{"formula": "La7Ti4OsO21", "sg": "P-3c1", "xc": "r²SCAN+U", "density [g/cm³]": 6.78, "energy above competing phases [meV/atom]": 20}
{"formula": "Cu2MnWTe5", "sg": "C2", "xc": "r²SCAN+rVV10", "volume [Å³/atom]": 25.9}
{"formula": "Y2Cr2S5", "sg": "R-3m", "xc": "r²SCAN+rVV10", "volume [Å³/atom]": 21.4}
{"formula": "Cs4SnTe4", "sg": "P-43m", "xc": "r²SCAN+rVV10", "bulk modulus [GPa]": 13}